| crystal | space group | case | functional | result |
|---|---|---|---|---|
| YGe2 | Cmcm, No. 63 | - | r²SCAN | G 50 GPa; Young's modulus (Y) 124 GPa |
| BaAu2SnS4 | I222, No. 23 | - | Boltzmann equation in r2SCAN+rVV10 | r2SCAN BTE coherent share of κ_lat at 300 K 6.69 %; κL anisotropy (max/min) at 300 K from the r²SCAN phonon BTE 2.60; lattice contribution to the thermal conductivity along the least conducting axis at 300 K, calculated by solving the BTE with the r²SCAN functional 0.65 W/(m·K); mean relative phonon linewidth at 300 K (BTE, r2SCAN) 2.88 %; average lattice thermal conductivity at 300 K from the Boltzmann transport equation with r2SCAN 1.21 W/(m·K) |
| BaSbSe2F | P-1, No. 2 | - | r²SCAN | high-frequency dielectric constant ε∞ (r2SCAN) 5.97 |
| Sc8N5 | R-3m, No. 166 | - | r²SCAN | G 70 GPa; Young's modulus (Y) 177 GPa |
| 2H-YCuO2 | P63/mmc, No. 194 | - | r²SCAN | volume 15.3 A^3/atom |
| Mn2FeSn3 | Cmmm | species: O2 | r²SCAN | energy released on O2 uptake 7.44 eV per molecule; O2 uptake by weight in the first reaction step 6.1 % |
| TmCoGe2 | Cmcm, No. 63 | (110) slab, NSP calculation | r²SCAN | surface energy 1.25 J m⁻² |
| langasite-type La3Ga5SnO14 | - | - | r²SCAN | κ_lat along the highest-conductivity axis (T = 300 K, r²SCAN) 1.58 W/(m·K) |